DFT results

compound  case  theory  remark  result
polar orthorhombic (Pca21) Hf$_{0.5}$Zr$_{0.5}$O$_2$ with Ce on 6.25% of the cation sites  Hf$_{15}$Zr$_{15}$Ce$_2$O$_{64}$ SQS (one configuration), (001) film strained biaxially by -1%, collective polarization reversal with role reversal of polar and spacer layers  r²SCAN+rVV10  -  volume per cation site (at the transition state) 33.55 Å³; calculated band gap (at the transition state) 2.67 eV
SiO$_2$ (amorphous, OH surface density 4.1/nm²)  etch step (*O)3Si(OH) + HCOOH(g) → (*O)2Si(OCHO)(OH) + *OH (HCOOH breaking the Si-O back bond), reacting Si initially has O nearest neighbors at 1.59, 1.62, 1.64 and 1.65 Å and loses its bond to the one at 1.62 Å, 1.45 nm² cell  HSE06-D3(BJ)//r²SCAN+rVV10 with a ωB97M-V cluster correction  r2SCAN+rVV10 missed its lab check on barriers; one patch of a glass that a learned potential made; one site of one small amorphous model; the saddle may be that of another motion; the surface is metastable, as it has a lower form  activation barrier (from the adsorbed state) 1.44 eV; transition-state energy (relative to the separated reactants) 0.54 eV; reverse barrier 0.11 eV
w-ZnO:Mg with Mg at 50% of cation sites  (0001) film, biaxial strain ε = +3%, one quasi-random cation arrangement in a Zn$_{24}$Mg$_{24}$O$_{48}$ cell  DFT-PBEsol  the same calculation in r2SCAN+rVV10 missed its lab check  optical permittivity perpendicular to c 3.80; optical permittivity along c 3.91
tetragonal (P42/nmc) ZrO$_2$:In with In at a cation-site fraction of 6.25% and compensating V_O at an O-site fraction of 1.56%  unstressed, disorder represented by a single Zr$_{30}$In$_2$O$_{63}$ quasirandom cell  DFT-HSE06  not checked against measurements  calculated band gap (counting any defect levels) 5.23 eV
reaction AlH(NCO)(g) → AlH(g) + NCO(g)  -  r²SCAN-D4//ωB97X-D3(BJ)  not checked against measurements  bond dissociation energy at 0 K 4.06 eV
a-Si$_2$N$_2$O with mixed termination (1.7 NH$_2$ + 3.4 OH + 3.4 NH per nm²)  reaction O-H* + Ge2H6 → O-GeH3* + GeH4, 1.18 nm² surface unit cell, gas-phase pressure of 10 Pa  transition-state theory on HSE06-D3(BJ)//r²SCAN+rVV10  r2SCAN+rVV10 missed its lab check on sticking probabilities; a lower path may exist; its edge-sharing tetrahedra may be unusually reactive; one patch of a glass that a learned potential made; the saddle may be that of another motion; the slab has a lower form; with estimated vibrations  log10 of the rate constant of the reaction from the adsorbed state in s⁻¹ (250 °C) -5.2
Mg interstitial in a-SiO$_2$  q = 0, average of the lowest-energy sites of the cells  HSE06 on r²SCAN geometries  not checked against measurements; a learned potential made the glass  solution energy (against a free Mg atom) -0.86 eV
zinc blende BAs  antimony atom occupying a boron lattice site (Sb$_{B}$), with 1 × 10²⁰ cm⁻³ of charge-neutral defects  r²SCAN + T-matrix and Boltzmann transport  this method missed its lab check; rough, as its electronic state depends on the k-points; rough, as an atom is too loosely held to be harmonic  reduction of the lattice thermal conductivity at 300 K 94 %; added thermal resistivity at 300 K 11 m K/kW